Computed values

We ran hybrid DFT (HSE06) on Na₄(BH₄)₃Br (#121) and found that its theoretical minimum direct band gap is 7.32 eV. We ran DFT (r2SCAN) on a (511̄)-oriented PbIn₁₆Se₇S₁₆ surface (#5) (remark: may be polar) and found that its γ_surf is 0.36 J m-2. When a (111)-oriented RuIr₃Sn₈ surface (#221) is calculated with the study of adsorption in HSE06+D4 (starting from r²SCAN's structures), the C adsorption energy (HSE06+D4) is 3.68 eV, the E_ads of CH₃ (HSE06+D4) is 0.72 eV and the HSE06-D4 adsorption energy of C relative to that of CH₃ is 2.96 eV. When Ru₂VGe (#225) is calculated with DFT (PBEsol), the rigidity modulus is 118 GPa and the E is 308 GPa.